PBEsol+DMFT predicts that V2Al3Zn3 (C222) has a largest lasting moment of a d shell in the paramagnet of 1.157 μB, a largest instantaneous moment of a d shell of 2.262 μB and a mass enhancement of the quasiparticles of 1.892. PBEsol+DMFT predicts that Mg5TiGa2 (#21) has a largest lasting moment of a d shell in the paramagnet of 0.851 μB, a largest instantaneous moment of a d shell of 1.931 μB and a mass enhancement of the quasiparticles of 1.421. PBEsol+DMFT predicts that WNb2CN2 (Amm2) has a largest lasting moment of a d shell in the paramagnet of 0.000 μB, a largest instantaneous moment of a d shell of 1.601 μB and a mass enhancement of the quasiparticles of 1.060. PBEsol+DMFT gives L12 Ni3Sn (Pm-3m) (-0.8% uniaxial strain along [001]) a largest lasting moment of a d shell in the paramagnet of 0.095 μB, a largest instantaneous moment of a d shell of 0.988 μB and a mass enhancement of the quasiparticles of 1.598.